DFT results

* EtOH adsorbed on hydroxylated β-Ga2O3(010), with 5.8 terminal OH and 5.8 bridging OH per nm², coverage 0.73 per nm², intact: r²SCAN+rVV10 shortest O(adsorbate)-Ga(surface) bond length 2.11 Å, H-bond distance (shortest), adsorbate O-H donor, H···O acceptor 1.77 Å, largest change in d(O–H) from the free to the adsorbed molecule 0.025 Å, largest change in d(C–O) from the free to the adsorbed molecule 0.020 Å